DFT results

When WOBr3/W(110) is calculated with rev-vdW-DF2 (remark: a bond is so stretched that an adsorbate may be little more than its pieces; some starts fell apart, so it may be short-lived), the change in zero-point vibrational energy (ZPVE) upon adsorption is 0.02 eV, the net QTAIM charge on the adsorbate is -1.34 e, the work function change upon adsorption at one adsorbate per 1.14 nm² is -0.43 eV and the highest harmonic vibrational frequency of the adsorbate is 690 cm^-1.

When the reaction Ga(SCH3)* + 2 F* → Ga vacancy + GaF2(SCH3)(g) at a top Ga atom (originally bonded to 3 F and 2 O) on fluorinated (010)-oriented beta-phase Ga2O3, fluorine areal density 11.6×10¹⁴ cm⁻² (1.37 nm² surface cell) is calculated with ωB97M-V//r²SCAN+rVV10 (remark: not checked against measurements; the surface is metastable, as it has a lower form), the etch product desorption energy is 5.48 eV.

When a C atom (in C3H9Si; bonded to 3 H and Si; one of 3 alike) of the adsorbed product of the step Si-H* + SiMe3(NMe2) → Si-SiMe3* + HNMe2 on 4H-SiC(0001), with one H on each top Si atom (coverage 1.02 per nm²) is calculated with r²SCAN ΔSCF on r²SCAN+rVV10 geometries (remark: its lab check passed, but had no case like this; the product may have lower forms), the C 1s core-electron binding energy (CEBE) from the adsorbate-free substrate's vacuum level on a scale anchored to one measured line is 288.83 eV, the C 1s binding energy shift relative to the substrate peak is 0.87 eV, the initial-state part of BE(C 1s) − BE(substrate C 1s) is -0.57 eV and the final-state (screening) contribution to the C 1s binding energy shift from the substrate line is 1.44 eV.

When a periodically ordered alloy containing 1 S_As per 8 As lattice sites in GaAs [F-43m, No. 216] (neutral Ga8As7S supercell, space group F-43m, uniaxial tension along [111], all other stress components relaxed) is calculated with r2SCAN, the ΔV/V0 at 11.9% tensile strain is 7.6 %, the ΔV/V0 at 12.5% tensile strain is 8.3 % and the ΔV/V0 at 15% tensile strain is 10.3 %.